DFT-r2SCAN run on Ca2InBi5 (I4/mmm), neutral In-on-Bi antisite (next to 8 Bi and 4 Ca), 32-atom cell finished: electronic DOS in a window of about ±0.4 eV centered on the Fermi energy = 0.457 states/eV per atom
DFT-HSE06 run on Nb4W3Mo4 (C2/m) finished: electronic DOS in a window of about ±0.4 eV centered on the Fermi energy = 0.435 states/eV per atom
HISS run on PdGa4Al (I4/mcm) finished: electronic DOS in a window of about ±0.4 eV centered on the Fermi energy = 0.169 states/eV per atom
DFT-HSE06 run on Ta5B2Si (Fmmm), In_{Si} defect, 1 out of 4 finished: electronic DOS in a window of about ±0.4 eV centered on the Fermi energy = 0.280 states/eV per atom
r2SCAN+D3(BJ) run on AlB2-type niobium diboride (P6/mmm), Ga_{Nb} defect, 6.25% Ga doping finished: electronic DOS in a window of about ±0.4 eV centered on the Fermi energy = 0.320 states/eV per atom
DFT-PBEsol run on pentaniobium trisilicide (Nb5Si3) (Fmmm) finished: electronic DOS in a window of about ±0.4 eV centered on the Fermi energy = 0.427 states/eV per atom
DFT-r2SCAN run on Pt3Pd3GeSi2 (P3), neutral Ge_{Pt} defect, 27-atom supercell finished: electronic DOS in a window of about ±0.4 eV centered on the Fermi energy = 0.248 states/eV per atom
DFT-r2SCAN run on Ag2CuAl2 (R3m), Ni_{Cu} defect, 1 out of 7 finished: electronic DOS in a window of about ±0.4 eV centered on the Fermi energy = 0.299 states/eV per atom
HISS run on BaLa5S8 (I-4), neutral V_{La} defect (site 1 of 2), 28-atom supercell (remark: doubtful: the cell, or its vacuum, may be too small for this result) finished: electronic DOS in a window of about ±0.4 eV centered on the Fermi energy = 0.422 states/eV per atom
vdW-DF-cx run on Mg3Ir2PtIn3 (P-62m), neutral N_{i} defect, 27-atom supercell finished: electronic DOS in a window of about ±0.4 eV centered on the Fermi energy = 0.421 states/eV per atom
DFT-PBEsol run on Sc3InN2 (P63/mmc), As_{N} defect, 1 out of 12 (remark: doubtful) finished: electronic DOS in a window of about ±0.4 eV centered on the Fermi energy = 0.359 states/eV per atom
optB88-vdW run on Cu2AgSn3Sb3 (R3) finished: electronic DOS in a window of about ±0.4 eV centered on the Fermi energy = 0.468 states/eV per atom, excess enthalpy over a mechanical mixture of P3m1 CuSnSb and P3m1 AgSnSb = 7.057 meV/atom
DFT-r2SCAN run on Sc4CBiPb (Cmcm) finished: electronic DOS in a window of about ±0.4 eV centered on the Fermi energy = 0.598 states/eV per atom, excess enthalpy over a mechanical mixture of I4/mmm Sc4CPb2 and I4/mmm Sc4CBi2 = -6.379 meV/atom
DFT-PBEsol run on Ti3MoC3 (Cmcm), S_{C} defect (site 2 of 2), 1 out of 12 finished: electronic DOS in a window of about ±0.4 eV centered on the Fermi energy = 0.430 states/eV per atom
DFT-r2SCAN run on Ta4Co3 (P6/mmm), neutral B_{i} defect, 28-atom supercell finished: electronic DOS in a window of about ±0.4 eV centered on the Fermi energy = 0.840 states/eV per atom
HISS run on IrNi2Sb6 (P-31m), Co_{Ni} defect, 1 out of 6 finished: electronic DOS in a window of about ±0.4 eV centered on the Fermi energy = 0.276 states/eV per atom